* orthorhombic VNbO4 [Imm2, #44]: GGA-PBE unit-cell parameter a 3.999 Å, b lattice parameter 6.218 Å, unit-cell parameter c 8.726 Å, ρ_calc 3.181 g cm⁻³, mean nearest-neighbour distance 1.875 Å
* monoclinic Ba3HfTi2O9 [Cm, #8], -2.25% biaxial strain in the (001) plane: GGA-PBEsol unit-cell parameter a 9.684 Å, b lattice parameter 5.582 Å, unit-cell parameter c 7.098 Å, ρ_calc 7.186 g cm⁻³, mean nearest-neighbour distance 2.136 Å, minimum first-shell distance around Ba 2.791 Å
* Al4TeSe2S [P3m1], +1.5% biaxial strain in the (0001) plane: PBE+D3(BJ) unit-cell parameter a 3.827 Å, unit-cell parameter c 16.16 Å, ρ_calc 3.447 g cm⁻³, mean nearest-neighbour distance 2.486 Å, minimum first-shell distance around Te 2.617 Å, longest Te–X distance (X = first-shell neighbor) 2.617 Å
* orthorhombic Al4PAs2Sb [Pmm2, #25], +2% biaxial strain in the (001) plane: GGA-PBEsol unit-cell parameter a 4.146 Å, b lattice parameter 8.312 Å, unit-cell parameter c 5.601 Å, ρ_calc 3.531 g cm⁻³, mean nearest-neighbour distance 2.459 Å, minimum first-shell distance around P 2.382 Å
* 33R-SiC [R3m]: GGA-PBE unit-cell parameter a 3.095 Å, unit-cell parameter c 83.53 Å, ρ_calc 3.171 g cm⁻³, mean nearest-neighbour distance 1.895 Å; vs observed: a = 3.073, c = 82.94 Å (33R); SiC (4H, P63mc): density = 3.21 g/cm³
* Mg2SSe [P-4m2], -0.5% uniaxial strain along [110]: GGA-PBEsol unit-cell parameter a 4.092 Å, unit-cell parameter c 5.795 Å, ρ_calc 2.732 g cm⁻³, mean nearest-neighbour distance 2.486 Å, minimum first-shell distance around S 2.464 Å, longest S–X distance (X = first-shell neighbor) 2.464 Å
* Dy2Mn4NiSi4 [C2/m]: GGA-PBE unit-cell parameter a 10.82 Å, b lattice parameter 5.330 Å, unit-cell parameter c 7.872 Å, conventional-cell β 131.8 °
* orthorhombic WMoTe4 [Pmma, #51], -1% uniaxial strain along [001]: rVV10 unit-cell parameter a 14.27 Å, b lattice parameter 3.607 Å, unit-cell parameter c 6.172 Å, ρ_calc 8.262 g cm⁻³, mean nearest-neighbour distance 2.759 Å, minimum first-shell distance around Mo 2.760 Å
* hexagonal WC [P-6m2], -4.5% biaxial strain in the (0001) plane: GGA-PBEsol unit-cell parameter a 2.771 Å, unit-cell parameter c 2.885 Å, ρ_calc 16.95 g cm⁻³, mean nearest-neighbour distance 2.154 Å, minimum first-shell distance around W 2.154 Å, longest W–X distance (X = first-shell neighbor) 2.154 Å; vs observed: unstrained WC (P-6m2): density = 15.67 g/cm³; unstrained WC (hexagonal, MoC type, P-6m2): a = 2.9, c = 2.831 Å
* MoReS4 [Pm], -1% uniaxial strain along [100]: r2SCAN+D3(BJ) unit-cell parameter a 5.468 Å, b lattice parameter 3.158 Å, unit-cell parameter c 6.393 Å, ρ_calc 6.441 g cm⁻³, mean nearest-neighbour distance 2.379 Å, minimum first-shell distance around S 2.358 Å
* monoclinic HfZrS4 [P2/m, #10], +2% biaxial strain in the (100) plane: PBE+D3(BJ) unit-cell parameter a 5.696 Å, b lattice parameter 3.694 Å, unit-cell parameter c 6.394 Å, ρ_calc 4.911 g cm⁻³, mean nearest-neighbour distance 2.557 Å, minimum first-shell distance around Hf 2.553 Å
* AuTlAsCl [P3m1], at 2 GPa: rev-vdW-DF2 unit-cell parameter a 4.257 Å, unit-cell parameter c 7.316 Å, ρ_calc 7.401 g cm⁻³, mean nearest-neighbour distance 2.658 Å